Calculations on TaNbVMo (space group Imm2) with r2SCAN yield a sizes of spin moments (with spin-orbit coupling, V) of 0.54 μB and a net spin moment (with spin-orbit coupling) of 0.54 μB per formula unit.